* Ba7Sb3N2 (space group I4/mmm), at 1.5 GPa: DFT-r2SCAN DOS near E<sub>F</sub> (about ±0.4 eV) 0.549 states/eV per atom